DFT results

When the Zr-Ag-Ga compound Zr2AgGa2 (space group P4/mbm) is calculated with r2SCAN, the unscreened Drude plasma energy is 2.74 eV, the smallest principal Drude plasma energy ħω_p is 2.44 eV, the lowest plasmon energy is 14.59 eV, the fraction of incident sunlight absorbed by an opaque specimen is 47 %, the daylight transmittance of a 10 nm film is 25 % and the energy width ΔE of the hyperbolic window is 0.00 eV.

We ran r2SCAN on ThRu4B4 (thorium ruthenium boride) (space group I41/acd) and found that its unscreened Drude plasma energy is 1.46 eV, its smallest principal Drude plasma energy ħω_p is 1.29 eV, its lowest plasmon energy is 17.99 eV, its fraction of incident sunlight absorbed by an opaque specimen is 44 %, its daylight transmittance of a 10 nm film is 16 % and its energy width ΔE of the hyperbolic window is 0.00 eV.

We ran r2SCAN on the Y-Pd-Zn compound YPdZn (space group P-62m) and found that its unscreened Drude plasma energy is 3.81 eV, its smallest principal Drude plasma energy ħω_p is 3.18 eV, its lowest plasmon energy is 12.31 eV, its localized surface plasmon resonance quality factor −ε_1/ε_2 at 633 nm is 0.54, its fraction of incident sunlight absorbed by an opaque specimen is 37 % and its daylight transmittance of a 10 nm film is 35 %.

When the La-Rh-Ag-Au compound La2RhAgAu (space group P21/m) is calculated with r2SCAN, the unscreened Drude plasma energy is 2.95 eV, the smallest principal Drude plasma energy ħω_p is 2.67 eV, the lowest plasmon energy is 11.00 eV, the localized surface plasmon resonance quality factor −ε_1/ε_2 at 633 nm is 0.02, the fraction of incident sunlight absorbed by an opaque specimen is 44 % and the daylight transmittance of a 10 nm film is 29 %.

We ran r2SCAN on Pd2As (space group P-62m) and found that its unscreened Drude plasma energy is 4.04 eV, its smallest principal Drude plasma energy ħω_p is 3.84 eV, its lowest plasmon energy is 16.59 eV, its localized surface plasmon resonance quality factor −ε_1/ε_2 at 633 nm is 0.30, its fraction of incident sunlight absorbed by an opaque specimen is 41 % and its daylight transmittance of a 10 nm film is 25 %.

When the Sc-Pd-Cu compound Sc2Pd9Cu (space group P4/mmm) is calculated with r2SCAN, the unscreened Drude plasma energy is 3.93 eV, the smallest principal Drude plasma energy ħω_p is 3.23 eV, the lowest plasmon energy is 8.82 eV, the fraction of incident sunlight absorbed by an opaque specimen is 40 %, the daylight transmittance of a 10 nm film is 15 % and the energy width ΔE of the hyperbolic window is 0.00 eV.

When DyIrGe2 (dysprosium iridium germanide) (space group Immm) is calculated with r2SCAN, the unscreened Drude plasma energy is 3.29 eV, the smallest principal Drude plasma energy ħω_p is 2.32 eV, the lowest plasmon energy is 17.79 eV, the fraction of incident sunlight absorbed by an opaque specimen is 51 %, the daylight transmittance of a 10 nm film is 30 % and the energy width ΔE of the hyperbolic window is 0.00 eV.

When the La-Pd-Ag-Sn compound La2Pd4AgSn3 (space group P-4m2) is calculated with r2SCAN, the unscreened Drude plasma energy is 4.09 eV, the smallest principal Drude plasma energy ħω_p is 3.24 eV, the lowest plasmon energy is 11.08 eV, the localized surface plasmon resonance quality factor −ε_1/ε_2 at 633 nm is 0.26, the fraction of incident sunlight absorbed by an opaque specimen is 42 % and the daylight transmittance of a 10 nm film is 39 %.

When Sr2AlGe (strontium aluminum germanide) (space group Amm2) is calculated with r2SCAN, the unscreened Drude plasma energy is 2.15 eV, the smallest principal Drude plasma energy ħω_p is 0.90 eV, the lowest plasmon energy is 11.48 eV, the interband transition threshold is 0.38 eV, the fraction of incident sunlight absorbed by an opaque specimen is 57 % and the daylight transmittance of a 10 nm film is 34 %.

We ran r2SCAN on Zr5S8 (zirconium sulfide) (space group C2/m) and found that its unscreened Drude plasma energy is 2.56 eV, its smallest principal Drude plasma energy ħω_p is 1.18 eV, its lowest plasmon energy is 19.69 eV, its fraction of incident sunlight absorbed by an opaque specimen is 65 %, its daylight transmittance of a 10 nm film is 70 % and its energy width ΔE of the hyperbolic window is 0.12 eV.

When the La-Ag-Au compound LaAg2Au2 (space group I4/mmm) is calculated with r2SCAN, the unscreened Drude plasma energy is 4.85 eV, the smallest principal Drude plasma energy ħω_p is 4.37 eV, the lowest plasmon energy is 8.10 eV, the localized surface plasmon resonance quality factor −ε_1/ε_2 at 633 nm is 0.37, the fraction of incident sunlight absorbed by an opaque specimen is 35 % and the daylight transmittance of a 10 nm film is 39 %.

When ScMoC2 (space group R-3m) is calculated with r2SCAN, the unscreened Drude plasma energy is 4.67 eV, the smallest principal Drude plasma energy ħω_p is 4.37 eV, the lowest plasmon energy is 22.43 eV, the fraction of incident sunlight absorbed by an opaque specimen is 51 %, the daylight transmittance of a 10 nm film is 25 % and the energy width ΔE of the hyperbolic window is 0.00 eV.

When the Cu-Zn-Al compound Cu6Zn5Al (space group Cmmm) is calculated with r2SCAN, the unscreened Drude plasma energy is 8.81 eV, the smallest principal Drude plasma energy ħω_p is 8.61 eV, the lowest plasmon energy is 2.22 eV, the width of the transparent region above the plasmon frequency is 0.00 eV, the localized surface plasmon resonance quality factor −ε_1/ε_2 at 633 nm is 4.4 and the fraction of incident sunlight absorbed by an opaque specimen is 21 %.

We ran r2SCAN on the La-Rh-Ga compound La3Rh2Ga3 (space group P-62m) and found that its unscreened Drude plasma energy is 3.44 eV, its smallest principal Drude plasma energy ħω_p is 2.78 eV, its lowest plasmon energy is 6.13 eV, its localized surface plasmon resonance quality factor −ε_1/ε_2 at 633 nm is 0.36, its fraction of incident sunlight absorbed by an opaque specimen is 39 % and its daylight transmittance of a 10 nm film is 29 %.

When Pd5Ag2Bi2 (space group C2/m) is calculated with r2SCAN, the unscreened Drude plasma energy is 4.53 eV, the smallest principal Drude plasma energy ħω_p is 4.36 eV, the localized surface plasmon resonance quality factor −ε_1/ε_2 at 633 nm is 0.34, the fraction of incident sunlight absorbed by an opaque specimen is 36 %, the daylight transmittance of a 10 nm film is 24 % and the energy width ΔE of the hyperbolic window is 0.00 eV.

We ran r2SCAN on the Ti-Cu-Ga compound Ti2Cu3Ga3 (space group Pmmm) and found that its unscreened Drude plasma energy is 3.84 eV, its smallest principal Drude plasma energy ħω_p is 3.63 eV, its lowest plasmon energy is 15.77 eV, its fraction of incident sunlight absorbed by an opaque specimen is 46 %, its daylight transmittance of a 10 nm film is 32 % and its energy width ΔE of the hyperbolic window is 0.00 eV.